First-principles data

When neutral Rh on the Si site in ScRh$_{2}$Si (#139) (32-atom supercell) is calculated with DFT (PBEsol), the mean density of states in a window of roughly ±0.4 eV centred on E$_{F}$ is 0.323 states/eV per atom.
We ran DFT (r2SCAN) on Mn$_{2}$FePt$_{2}$Ni$_{7}$ (#65) and found that its mean density of states in a window of roughly ±0.4 eV centred on E$_{F}$ is 0.523 states/eV per atom, its spin polarization near E$_{F}$ is -31.25 % and its largest local spin magnetic moment μ$_{spin}$ is 3.778 Bohr magnetons.
We ran DFT (r2SCAN) on a Ti-for-Cr substitution in Hf$_{2}$CrSi$_{2}$ (#127) (1 out of 6) and found that its cell length a is 6.513 Å, its c-axis length is 3.796 Å, its average of the 4 shortest interatomic distances from the doping site is 2.591 Å and its ΔV$_{atom}$/V$_{atom}$ is 1.264 %.
We ran SOGGA on a neutral vacant Pt site in CaPdPtGe$_{2}$ (#119) (vs. pure elements, 25 atoms/cell) (remark: doubtful: it includes the strain energy of another functional's geometry) and found that its E$_{form}$ is 1.5 eV.